Computed values

1. ZnO, S_O defect, charge 0, atom: Zn with 3 O at 1.96 to 1.97 Å and 1 S at 2.24 Å, 2.2 Å from the defect: r²SCAN Bader charge of Zn (ground state) 1.19 e, change in the Bader charge of Zn (from the perfect crystal) -0.08 e